MACE-MPA-0 (machine-learned potential) run on GeSn2N4 in P21/m, #11, +1% axial strain in the [001] direction finished: energy relative to the unstrained structure = 0.504 meV atom⁻¹, uniaxial stress (+ tensile, − compressive) = 1.053 GPa
PET-OMat-S (machine-learned potential) run on Co2Ni3Si10 in I4/mmm, -1.5% biaxial strain in the (001) plane finished: energy relative to the unstrained structure = 2.907 meV atom⁻¹, direction-averaged in-plane stress σip (positive for tension) = -2.438 GPa